gamma-AgI was studied in WC, where its stiffness matrix element C11 equals 40.08 GPa, its stiffness matrix element C12 equals 35.85 GPa and its highest zone-center phonon frequency of the computed cell equals 134.6 cm-1.

Within r2SCAN, cubic Ag2O (Pn-3m) is found to have a stiffness matrix element C11 of 83.67 GPa, a stiffness matrix element C12 of 82.32 GPa and a stiffness matrix element C44 of -0.90 GPa.

MgZn5S4Te2 (P3m1) was studied in SevenNet-l3i5 (machine-learned potential), where its stiffness matrix element C11 equals 72.84 GPa, its stiffness matrix element C12 equals 40.56 GPa, its stiffness matrix element C13 equals 35.13 GPa, its stiffness matrix element C33 equals 105.3 GPa and its stiffness matrix element C44 equals -5.38 GPa.

Within PET-OMat-S (machine-learned potential), Ni (Im-3m) is found to have a stiffness matrix element C11 of 155.7 GPa, a stiffness matrix element C12 of 221.9 GPa and a stiffness matrix element C44 of 156.6 GPa.